Computed values

Ba$_2$PbF$_6$ (#71), (001) slab, film thickness 19.2 Å by PBEsol+D3(BJ) → ionization potential (IP) 5.24 eV
Y3PSb2 (I4/mmm), (100) surface, 4.2 Å film by LDA → ionization potential (IP) 4.34 eV
SrBe$_2$PAs (#107), (100) slab, film thickness 3.7 Å by TASK (remark: doubtful: the cells may differ in a second way, such as a distortion that only some of them made, so their differences needn't come from the stated change) → ionization potential (IP) 4.50 eV
RuIr$_2$Cu$_2$Al$_4$ (#119), (100) slab, film thickness 4.0 Å by HSE12s → ionization potential (IP) 4.47 eV
ScSe$_2$ (#2), 2D form, 3-layer stack by HSE06+D3 → ionization potential (IP) 6.55 eV
SrH$_2$PbO$_2$Br$_2$ (#8), (010) slab, film thickness 10.1 Å by TM → ionization potential (IP) 5.51 eV
In$_2$Te$_5$(II) (#15), 2D form, 2-layer stack by vdW-DF-cx → ionization potential (IP) 5.11 eV
InGa$_5$TeSe$_5$ (#8), 2D form, 2-layer stack by rVV10 (remark: doubtful) → ionization potential (IP) 5.37 eV
InGaAlAs$_3$ (#156), (11-20) slab, film thickness 8.2 Å by MGGAC → ionization potential (IP) 5.80 eV
In2PAs (Pmc21), (010) surface, 7.3 Å film by r2SCAN → ionization potential (IP) 5.11 eV
Ga$_2$AlPAs$_2$ (#44), (010) slab, film thickness 5.9 Å by HSE06 → ionization potential (IP) 5.87 eV
V$_2$Cr$_2$GaSe$_8$ (#44), (110) slab, film thickness 15.1 Å by HSEsol (remark: doubtful: this k-mesh is coarse for a metal) → ionization potential (IP) 6.11 eV